With HSE06 on r²SCAN geometries, we obtain for an O atom (bonded to 1 Ga and 3 Zn; 3.20 Å from the defect) at an O vacancy holding one H (charge -1; as H on metal; the missing O was bonded to 2 Ga and 1 Zn; nearest metals Ga at 1.9 Å, Zn at 2.1 Å, Ga at 2.6 Å, Zn at 3.0 Å and Zn at 3.1 Å) in Ga-Zn-O in the amorphous phase (Ga:Zn at. ratio 1:1) (remark: such values missed their lab check; a learned potential made the glass; metals trap two of the electrons) a ¹⁷O quadrupolar coupling constant C_Q of -2.34 MHz.

Calculations on N$_\text{O}$–Zn$_\text{Ga}$ in β-Ga$_2$O$_3$ in No. 12 (charge +3, spin 1/2, on the Ga site with 4 O at a mean 1.84 Å and the O site with 3 Ga at a mean 1.91 Å, about Cs symmetry, nucleus: Zn with 3 O at 1.85 to 1.92 Å, part of the defect, 2.35 Å from the atom with the most spin) with hybrid DFT (HSE06) (remark: the isotropic part lacks core polarization) yield an isotropic part of the zinc-67 hyperfine coupling of -6.95 MHz and an axial component (A∥ − A$_{iso}$)/2 of the ⁶⁷Zn hyperfine tensor of 2.72 MHz.

Calculations on Zn$_\text{Ga}$–Zn$_\text{Ga}$ in wurtzite GaN in No. 186 (charge -1, spin 1/2, about Cs symmetry, nucleus: N with 2 Ga at 1.92 to 1.93 Å and 2 Zn at 2.06 to 2.07 Å, with the most spin) with DD-PBE0 on HSE06 geometries yield an isotropic hyperfine parameter A$_{iso}$ of ¹⁴N of 16.5 MHz, a dipolar hyperfine coupling T of ¹⁴N (A∥ = A$_{iso}$ + 2T) of 25.2 MHz, a ¹⁴N quadrupole coupling constant e²qQ/h of 3.67 MHz and a Voronoi atomic spin population ρ of 0.521 electrons.

With rev-vdW-DF2, we obtain for an ordered monolayer of the carboxylic acid C9H18O2 (R-COOH → RCOO* + H*, R = octyl, H* on a surface anion) on uncovered (0001) surface of the hexagonal phase of La$_2$O$_3$ (3.74 molecules per nm², 2 per cell) (remark: includes a rearrangement of the surface) a n(gauche) for the tail bonds of 0 per cell, an average number of molecule–surface bonds of 3.5 per molecule and an average distance from the adsorbate's O to the surface La atoms it is bonded to of 2.78 Å.

Calculations on the CH$_3$CHCHC* → CH$_3$CCHC* + H* step on the (101) face of Al/Cu-terminated θ-CuAl$_2$ with RPBE//rev-vdW-DF2 (remark: not checked against measurements) yield a ΔE$_{rxn}$ (species adsorbed separately) of 0.19 eV.

With rev-vdW-DF2, we obtain for CH$_3$COH(ads) → CH$_3$CO(ads) + H(ads) on the Pt(111) surface a transition-state O–H bond length for the bond being broken of 1.40 Å, a magnitude of the imaginary vibrational wavenumber at the saddle point, slab kept rigid of 681 cm^-1, a net QTAIM charge on the adsorbate in the transition state of 0.26 e and an E$_{ZPE}$(TS) − E$_{ZPE}$(IS) of -0.16 eV.

Calculations on the intermediate minimum on the reaction profile for Hf–O scission by the F⁻ anion in the water-solvated HfO$_2$ model cluster Hf(OH)F$_2$-OHf(OH)$_3$ (3 further explicit waters, etchant at 1 mol/L, a path on which the metal first binds the new group; at this point: with the bond whole and a new group other than water on the metal) with B3LYP-D4/C-PCM yield a Hf–O distance to the leaving group of 2.187 Å.

With RPBE, we obtain for in-plane migration of the N interstitial along the Σ3 (111)[1$\bar{1}$0] symmetric tilt boundary of CsCl-structure IrAl (remark: not checked against measurements) a defect segregation energy with respect to bulk IrAl (negative = bound) of -1.99 eV.

Calculations on a Zn atom (bonded to 4 O; 3.39 Å from the defect) at interstitial H (charge -1; as a hydroxyl; nearest metals Zn at 2.4 Å, Zn at 2.5 Å, Zn at 2.5 Å, Zn at 2.8 Å and Zn at 3.1 Å) in Ga-Zn-O in the amorphous phase (Ga:Zn at. ratio 1:5) with DFT (r2SCAN) (remark: such values missed their lab check; a learned potential made the glass; it may ionize in a larger cell; metals trap two of the electrons, and in HSE06 such forms are almost never as stable as charge +1) yield a ⁶⁷Zn NQCC (C_Q) of -17.3 MHz and an electric-field-gradient (EFG) asymmetry η of 0.78.

Calculations on a Ga atom (bonded to 4 O at 1.85 to 1.89 Å) in In-Ga-O in the amorphous phase (In:Ga at. ratio 1:5) (defect-free, quenched sample 4) with DFT (r2SCAN) (remark: such values missed their lab check; a learned potential made the glass; the sign means little, as η is near 1) yield a ⁷¹Ga quadrupole coupling constant (C_Q) of -12.2 MHz and an electric-field-gradient (EFG) asymmetry η of 0.97.

Calculations on Cr diffusion along the coincidence interface of Cu(111) with β-Si3N4(0001) (matched at 9:1 surface cells, rotated by 0°, Si3N4 strained by -0.3% and -0.3%) with DFT (PBEsol) (remark: the same calculation in r2SCAN missed its lab check; an idealized interface) yield an activation energy for diffusion along [$\bar{1}$01] (including any defect formation energy) of 1.96 eV, an activation energy for diffusion along [1$\bar{2}$1] (including any defect formation energy) of 1.96 eV, an activation energy difference relative to bulk diffusion, along the easiest direction of -0.07 eV and an activation energy of the triple product sδD_gb minus that of bulk diffusion (easiest direction) of -0.64 eV.

Calculations on a single Sn-for-Ni substitution 4.3 Å under the terminating Al plane of NiAl(100) with RPBE on rescaled rev-vdW-DF2 geometries (remark: the same calculation in rev-vdW-DF2 missed its lab check on pure metals; the clean slab may be magnetic) yield an energy to substitute Sn for Ni, with Sn from α-Sn(s) and Ni returned to ferromagnetic Ni(s) of 3.47 eV.